Calculated properties

Calculations on the gas-phase oxidative-addition pathway from RhCl(PF3) + GeH4 to RhH(GeH3)Cl(PF3) with ωB97X-D3(BJ) yield a Ge···H distance for the cleaved bond in the product of 2.65 Å, a Mayer bond order between the formerly bonded Ge and H atoms in the product of 0.04, a newly formed Rh–Ge bond distance in the product of 2.37 Å, a Mayer bond order between the newly bonded Rh and Ge atoms in the product of 0.93, a newly formed Rh–H bond distance in the product of 1.50 Å and a Mayer bond order between the newly bonded Rh and H atoms in the product of 0.92.